Within DFT (r2SCAN), La<sub>2</sub>IrSn<sub>4</sub> intermetallic (space group Amm2, orthorhombic) is found to have an imaginary part of the interband dielectric function at 0.5 eV of 38, an imaginary part of the interband dielectric function at 0.75 eV of 35, an imaginary part of the interband dielectric function at 1 eV of 20, an imaginary part of the interband dielectric function at 1.25 eV of 18, an imaginary part of the interband dielectric function at 1.5 eV of 18 and an imaginary part of the interband dielectric function at 2 eV of 18. Within DFT (r2SCAN), hafnium titanium aluminum nitride (HfTi<sub>2</sub>AlN) (space group Cmcm, orthorhombic) is found to have an imaginary part of the interband dielectric function at 3 eV of 14 and an imaginary part of the interband dielectric function at 5 eV of 7.7. ScHf<sub>4</sub>Al intermetallic (space group C2/m, monoclinic) was studied in DFT (r2SCAN), where its imaginary part of the interband dielectric function at 0.5 eV equals 100, its imaginary part of the interband dielectric function at 0.75 eV equals 63, its imaginary part of the interband dielectric function at 1 eV equals 43, its imaginary part of the interband dielectric function at 1.25 eV equals 33, its imaginary part of the interband dielectric function at 1.5 eV equals 28 and its imaginary part of the interband dielectric function at 2 eV equals 20. Within DFT (r2SCAN), Ba2In2Sn (space group C2/m) is found to have an imaginary part of the interband dielectric function at 0.5 eV of 18, an imaginary part of the interband dielectric function at 0.75 eV of 16, an imaginary part of the interband dielectric function at 1 eV of 24, an imaginary part of the interband dielectric function at 1.25 eV of 17, an imaginary part of the interband dielectric function at 1.5 eV of 17 and an imaginary part of the interband dielectric function at 2 eV of 14. strontium calcium palladium arsenide (SrCaPd<sub>5</sub>As<sub>2</sub>) (space group P4/mmm, tetragonal) was studied in DFT (r2SCAN), where its imaginary part of the interband dielectric function at 0.5 eV equals 58, its imaginary part of the interband dielectric function at 0.75 eV equals 45, its imaginary part of the interband dielectric function at 1 eV equals 33, its imaginary part of the interband dielectric function at 1.25 eV equals 13, its imaginary part of the interband dielectric function at 1.5 eV equals 11 and its imaginary part of the interband dielectric function at 2 eV equals 12. Within DFT (r2SCAN), HfPd<sub>8</sub>Zn<sub>2</sub> intermetallic (space group C2/m, monoclinic) is found to have an imaginary part of the interband dielectric function at 0.5 eV of 71, an imaginary part of the interband dielectric function at 0.75 eV of 49, an imaginary part of the interband dielectric function at 1 eV of 41, an imaginary part of the interband dielectric function at 1.25 eV of 37, an imaginary part of the interband dielectric function at 1.5 eV of 30 and an imaginary part of the interband dielectric function at 2 eV of 22. Ni2Pt2Zn3 (space group C2/m) was studied in DFT (r2SCAN), where its imaginary part of the interband dielectric function at 0.5 eV equals 65, its imaginary part of the interband dielectric function at 0.75 eV equals 49, its imaginary part of the interband dielectric function at 1 eV equals 36, its imaginary part of the interband dielectric function at 1.25 eV equals 27, its imaginary part of the interband dielectric function at 1.5 eV equals 23 and its imaginary part of the interband dielectric function at 2 eV equals 18. La<sub>3</sub>Al<sub>2</sub> intermetallic (space group Immm, orthorhombic) was studied in DFT (r2SCAN), where its imaginary part of the interband dielectric function at 0.5 eV equals 53, its imaginary part of the interband dielectric function at 0.75 eV equals 42, its imaginary part of the interband dielectric function at 1 eV equals 37, its imaginary part of the interband dielectric function at 1.25 eV equals 36, its imaginary part of the interband dielectric function at 1.5 eV equals 29 and its imaginary part of the interband dielectric function at 2 eV equals 24. Within DFT (r2SCAN), TaRu intermetallic (space group Cmmm, orthorhombic) is found to have an imaginary part of the interband dielectric function at 3 eV of 26 and an imaginary part of the interband dielectric function at 5 eV of 15. nickel palladium germanide (Ni<sub>2</sub>PdGe<sub>2</sub>) (space group Pm, monoclinic) was studied in DFT (r2SCAN), where its imaginary part of the interband dielectric function at 0.5 eV equals 59, its imaginary part of the interband dielectric function at 0.75 eV equals 42, its imaginary part of the interband dielectric function at 1 eV equals 38, its imaginary part of the interband dielectric function at 1.25 eV equals 29, its imaginary part of the interband dielectric function at 1.5 eV equals 27 and its imaginary part of the interband dielectric function at 2 eV equals 18. Within DFT (r2SCAN), Y3RhIn3Ge2 (space group P-62m) is found to have an imaginary part of the interband dielectric function at 0.5 eV of 18, an imaginary part of the interband dielectric function at 0.75 eV of 6.3, an imaginary part of the interband dielectric function at 1 eV of 10, an imaginary part of the interband dielectric function at 1.25 eV of 19, an imaginary part of the interband dielectric function at 1.5 eV of 22 and an imaginary part of the interband dielectric function at 2 eV of 21. calcium hafnium titanium arsenide (Ca<sub>3</sub>Hf<sub>2</sub>TiAs<sub>6</sub>) (space group C2/m, monoclinic) was studied in DFT (r2SCAN), where its imaginary part of the interband dielectric function at 0.5 eV equals 2.3, its imaginary part of the interband dielectric function at 0.75 eV equals 5.9, its imaginary part of the interband dielectric function at 1 eV equals 16, its imaginary part of the interband dielectric function at 1.25 eV equals 20, its imaginary part of the interband dielectric function at 1.5 eV equals 17 and its imaginary part of the interband dielectric function at 2 eV equals 11. Ni5Cu (space group Cmmm) was studied in DFT (r2SCAN), where its imaginary part of the interband dielectric function at 3 eV equals 10 and its imaginary part of the interband dielectric function at 5 eV equals 3.9. Within r²SCAN+rVV10, strontium silver antimonide (SrAgSb) (space group P-62m, hexagonal) is found to have an imaginary part of the interband dielectric function at 0.5 eV of 1.8, an imaginary part of the interband dielectric function at 0.75 eV of 1.9, an imaginary part of the interband dielectric function at 1 eV of 2.0, an imaginary part of the interband dielectric function at 1.25 eV of 2.7, an imaginary part of the interband dielectric function at 1.5 eV of 6.9 and an imaginary part of the interband dielectric function at 2 eV of 9.7. Within DFT (r2SCAN), holmium nickel antimonide (HoNiSb<sub>2</sub>) (space group P4/nmm, tetragonal) is found to have an imaginary part of the interband dielectric function at 3 eV of 11 and an imaginary part of the interband dielectric function at 5 eV of 8.7. Mg<sub>3</sub>Ag<sub>6</sub>Ga<sub>2</sub> intermetallic (space group C2/m, monoclinic) was studied in DFT (r2SCAN), where its imaginary part of the interband dielectric function at 0.5 eV equals 81, its imaginary part of the interband dielectric function at 0.75 eV equals 65, its imaginary part of the interband dielectric function at 1 eV equals 50, its imaginary part of the interband dielectric function at 1.25 eV equals 39, its imaginary part of the interband dielectric function at 1.5 eV equals 31 and its imaginary part of the interband dielectric function at 2 eV equals 21. Within r²SCAN+rVV10, As<sub>3</sub>Se<sub>4</sub> (space group C2/m, monoclinic) is found to have an imaginary part of the interband dielectric function at 3 eV of 28 and an imaginary part of the interband dielectric function at 5 eV of 2.7. Sc7Au3N2 (space group Cmmm) was studied in DFT (r2SCAN), where its imaginary part of the interband dielectric function at 0.5 eV equals 32, its imaginary part of the interband dielectric function at 0.75 eV equals 23, its imaginary part of the interband dielectric function at 1 eV equals 17, its imaginary part of the interband dielectric function at 1.25 eV equals 22, its imaginary part of the interband dielectric function at 1.5 eV equals 17 and its imaginary part of the interband dielectric function at 2 eV equals 13. Within DFT (r2SCAN), ScNi<sub>2</sub>Zn<sub>4</sub> intermetallic (space group I4/mmm, tetragonal) is found to have an imaginary part of the interband dielectric function at 0.5 eV of 56, an imaginary part of the interband dielectric function at 0.75 eV of 45, an imaginary part of the interband dielectric function at 1 eV of 33, an imaginary part of the interband dielectric function at 1.25 eV of 26, an imaginary part of the interband dielectric function at 1.5 eV of 21 and an imaginary part of the interband dielectric function at 2 eV of 16. vanadium carbide (V<sub>4</sub>C<sub>3</sub>) (space group R-3m, rhombohedral) was studied in DFT (r2SCAN), where its imaginary part of the interband dielectric function at 0.5 eV equals 76, its imaginary part of the interband dielectric function at 0.75 eV equals 49, its imaginary part of the interband dielectric function at 1 eV equals 38, its imaginary part of the interband dielectric function at 1.25 eV equals 50, its imaginary part of the interband dielectric function at 1.5 eV equals 36 and its imaginary part of the interband dielectric function at 2 eV equals 28. yttrium titanium arsenide (YTiAs<sub>2</sub>) (space group R-3m, rhombohedral) was studied in DFT (r2SCAN), where its imaginary part of the interband dielectric function at 3 eV equals 14 and its imaginary part of the interband dielectric function at 5 eV equals 9.6. hafnium gold antimonide (Hf<sub>5</sub>AuSb<sub>3</sub>) (space group P6<sub>3</sub>/mcm, hexagonal) was studied in DFT (r2SCAN), where its imaginary part of the interband dielectric function at 0.5 eV equals 69, its imaginary part of the interband dielectric function at 0.75 eV equals 54, its imaginary part of the interband dielectric function at 1 eV equals 37, its imaginary part of the interband dielectric function at 1.25 eV equals 31, its imaginary part of the interband dielectric function at 1.5 eV equals 25 and its imaginary part of the interband dielectric function at 2 eV equals 21. Within r²SCAN+rVV10, barium manganese carbide (BaMnC) (space group P4/nmm, tetragonal) is found to have an imaginary part of the interband dielectric function at 0.5 eV of 36, an imaginary part of the interband dielectric function at 0.75 eV of 24, an imaginary part of the interband dielectric function at 1 eV of 24, an imaginary part of the interband dielectric function at 1.25 eV of 20, an imaginary part of the interband dielectric function at 1.5 eV of 17 and an imaginary part of the interband dielectric function at 2 eV of 9.8. Pd3Cu2Au4 (space group C2/m) was studied in DFT (r2SCAN), where its imaginary part of the interband dielectric function at 3 eV equals 10 and its imaginary part of the interband dielectric function at 5 eV equals 5.1.